Positive charge carriers (holes) in rhombohedral In4B6O15 [R3] was studied in HSE06 + spin-orbit coupling, where its Seebeck coefficient (1e+18 cm⁻³ doping, 600 K) equals 734 uV/K, its Seebeck coefficient (1e+19 cm⁻³ doping, 600 K) equals 536 uV/K, its Seebeck coefficient (1e+20 cm⁻³ doping, 600 K) equals 337 uV/K and its Seebeck coefficient (1e+21 cm⁻³ doping, 600 K) equals 134 uV/K. Within HSE06 + spin-orbit coupling, electrons in CaZrGe2O7 [C2] is found to have a Seebeck coefficient (1e+18 cm⁻³ doping, 600 K) of -495 uV/K, a Seebeck coefficient (1e+19 cm⁻³ doping, 600 K) of -299 uV/K, a Seebeck coefficient (1e+20 cm⁻³ doping, 600 K) of -126 uV/K and a Seebeck coefficient (1e+21 cm⁻³ doping, 600 K) of -44 uV/K. N-type conduction in orthorhombic BeNaB3O6 [Pna2_1] was studied in r2SCAN + spin-orbit coupling, where its Seebeck coefficient (1e+18 cm⁻³ doping, 600 K) equals -519 uV/K, its Seebeck coefficient (1e+19 cm⁻³ doping, 600 K) equals -323 uV/K and its Seebeck coefficient (1e+20 cm⁻³ doping, 600 K) equals -144 uV/K. N-type conduction in triclinic Na2H4Te2O7 [P-1] was studied in HSE06 + spin-orbit coupling, where its Seebeck coefficient (1e+18 cm⁻³ doping, 600 K) equals -734 uV/K, its Seebeck coefficient (1e+19 cm⁻³ doping, 600 K) equals -535 uV/K, its Seebeck coefficient (1e+20 cm⁻³ doping, 600 K) equals -337 uV/K and its Seebeck coefficient (1e+21 cm⁻³ doping, 600 K) equals -143 uV/K. Within r2SCAN + spin-orbit coupling, positive charge carriers (holes) in monoclinic AuBS2 [C2/c] is found to have a Seebeck coefficient (1e+18 cm⁻³ doping, 600 K) of 611 uV/K, a Seebeck coefficient (1e+19 cm⁻³ doping, 600 K) of 414 uV/K, a Seebeck coefficient (1e+20 cm⁻³ doping, 600 K) of 223 uV/K and a Seebeck coefficient (1e+21 cm⁻³ doping, 600 K) of 69 uV/K. Positive charge carriers (holes) in orthorhombic IOF3 (iodosyl trifluoride) [P2_12_12_1] was studied in r2SCAN + spin-orbit coupling, where its Seebeck coefficient (1e+18 cm⁻³ doping, 600 K) equals 676 uV/K, its Seebeck coefficient (1e+19 cm⁻³ doping, 600 K) equals 478 uV/K, its Seebeck coefficient (1e+20 cm⁻³ doping, 600 K) equals 283 uV/K and its Seebeck coefficient (1e+21 cm⁻³ doping, 600 K) equals 115 uV/K. Within HSE06 + spin-orbit coupling, n-type conduction in monoclinic Au2CaF12 [C2] (remark: The electrons are so heavy that they may hop rather than move in bands, which the calculation assumes) is found to have a Seebeck coefficient (1e+18 cm⁻³ doping, 600 K) of -797 uV/K, a Seebeck coefficient (1e+19 cm⁻³ doping, 600 K) of -599 uV/K, a Seebeck coefficient (1e+20 cm⁻³ doping, 600 K) of -400 uV/K and a Seebeck coefficient (1e+21 cm⁻³ doping, 600 K) of -203 uV/K. N-type conduction in 6H-Ta2Ba4O9 [P6_3/m] was studied in HSE06 + spin-orbit coupling, where its Seebeck coefficient (1e+18 cm⁻³ doping, 600 K) equals -680 uV/K, its Seebeck coefficient (1e+19 cm⁻³ doping, 600 K) equals -482 uV/K, its Seebeck coefficient (1e+20 cm⁻³ doping, 600 K) equals -286 uV/K and its Seebeck coefficient (1e+21 cm⁻³ doping, 600 K) equals -106 uV/K. Within r2SCAN + spin-orbit coupling, holes in AlVO4 [C2221] is found to have a Seebeck coefficient (1e+18 cm⁻³ doping, 600 K) of 823 uV/K, a Seebeck coefficient (1e+19 cm⁻³ doping, 600 K) of 624 uV/K, a Seebeck coefficient (1e+20 cm⁻³ doping, 600 K) of 426 uV/K and a Seebeck coefficient (1e+21 cm⁻³ doping, 600 K) of 227 uV/K. Within r2SCAN + spin-orbit coupling, n-type conduction in wurtzite cadmium sulphide is found to have a Seebeck coefficient (1e+18 cm⁻³ doping, 600 K) of -354 uV/K, a Seebeck coefficient (1e+19 cm⁻³ doping, 600 K) of -171 uV/K and a Seebeck coefficient (1e+20 cm⁻³ doping, 600 K) of -54 uV/K. Within HSE06 + spin-orbit coupling, holes in CsCuS4 [P212121] (remark: The holes are so heavy that they may hop rather than move in bands, which the calculation assumes) is found to have a Seebeck coefficient (1e+18 cm⁻³ doping, 600 K) of 803 uV/K, a Seebeck coefficient (1e+19 cm⁻³ doping, 600 K) of 605 uV/K, a Seebeck coefficient (1e+20 cm⁻³ doping, 600 K) of 407 uV/K and a Seebeck coefficient (1e+21 cm⁻³ doping, 600 K) of 212 uV/K. N-type conduction in monoclinic Hg2Ge2AsP3 [C2] was studied in HSE06 + spin-orbit coupling, where its Seebeck coefficient (1e+18 cm⁻³ doping, 600 K) equals -204 uV/K and its Seebeck coefficient (1e+19 cm⁻³ doping, 600 K) equals -77 uV/K.